{"compound": "w-aluminum nitride", "system": "Hᵢ-Ca_Al associate, lowest formation energy configuration for each q", "method": "DFT (r2SCAN)", "remark": "not checked against measurements", "relaxation volume ΔV_rel of the 0 charge state [Å3]": 13.8, "slope of the defect formation energy versus biaxial strain in the (001) plane (tensile positive) for charge state 0 [meV/%]": -311, "formation energy change per unit tensile strain under [100] uniaxial stress, defect charge 0 [meV/%]": -111}
{"compound": "tetragonal (P42/nmc) HfO2 with Y on 6.25% of the cation sites and compensating vacancies on 1.56% of the O sites", "system": "clamped to the polar phase's (111) plane at -3% biaxial strain, in its own lowest orientation, one quasi-random Hf30Y2O63 cell", "method": "r2SCAN+rVV10", "remark": "the tetragonal cell is distorted, and is tetragonal only on average", "average first-shell bond length of Hf [angstrom]": 2.118}